Calculated properties

Calculations on one adsorbed tin atom at a step with a triangular microfacet (B type) on the (111) surface of platinum with transition-state theory on PBEsol (remark: the same calculation in r2SCAN+rVV10 missed its lab check on barriers) yield an edge-diffusion jump rate per path along the base of the step at 25 °C of 230000 s⁻¹, an edge-diffusion jump rate per path along the base of the step at 100 °C of 5.3e+06 s⁻¹, an edge-diffusion jump rate per path along the base of the step at 250 °C of 1.9e+08 s⁻¹ and an edge-diffusion jump rate per path along the base of the step at 400 °C of 1.4e+09 s⁻¹.